Simulation summary

H (hydrogen) in I4/mmm, #139, at 2 GPa; DFT-LDA; cell volume per atom 6.2 Å³ per atom
CoMn in Pmma, #51, at 8 GPa; r²SCAN; cell volume per atom 9.8 Å³ per atom
PoTe3Se8 in P2/m; r²SCAN+D3(BJ); cell volume per atom 28.1 Å³ per atom
AgY2Sc in P4/mmm; r²SCAN; cell volume per atom 26.6 Å³ per atom
C4SiTi2V in P3m1, #156; PET-OMat-S (machine-learned potential); cell volume per atom 12.1 Å³ per atom
MgScTi in I4mm, #107; HSEsol; cell volume per atom 20.7 Å³ per atom
GeH6Na2O6 in R-3, #148; SevenNet-l3i5 (machine-learned potential) (remark: doubtful: it relaxed to a cell whose proportions differ from the given one's by over 8%); cell volume per atom 8.8 Å³ per atom
AsGa4NP2 in Pm, #6; r²SCAN+rVV10; cell volume per atom 18.1 Å³ per atom
AgF6GaSn in P312, #149; PET-OMat-S (machine-learned potential); cell volume per atom 15.9 Å³ per atom
GaNb in Cmcm, #63; r²SCAN; cell volume per atom 16.5 Å³ per atom
SiY2Zn in Amm2, #38; PET-MAD-S 1.6 (machine-learned potential); cell volume per atom 23.2 Å³ per atom
Al2N3Sc in P-6m2, #187; HSE; cell volume per atom 11.0 Å³ per atom
ordered Hf0.75Zr0.25VSn in Amm2, #38; r²SCAN; cell volume per atom 19.3 Å³ per atom
Nb2Rh3Ta in P4/mmm, #123; r²SCAN+rVV10; cell volume per atom 15.5 Å³ per atom
ZrCr2SiC4 in P3m1; TPSS; cell volume per atom 11.7 Å³ per atom
N2PRb in Fd-3m, #227; r²SCAN; cell volume per atom 13.1 Å³ per atom